First-principles data

AlN, Y-H pair (Y_Al–Hᵢ), charge 0, spin 1/2, about Cs symmetry, nucleus: Al with 4 N at 1.88 to 1.89 Å, 3.9 Å from the atom with the most spin, mean of 2 alike by HSE06 hybrid DFT (remark: this charge is never the stable one) → e²qQ/h of ²⁷Al 1.61 MHz, nuclear quadrupole coupling asymmetry η 0.67, N↑ − N↓ in the atom's Voronoi cell 0.014 electrons, integrated s spin density inside the atomic PAW sphere 0.003 electrons, p contribution to the site's PAW-sphere spin magnetisation 0.007 electrons, N_d↑ − N_d↓ in the atom's PAW sphere 0.002 electrons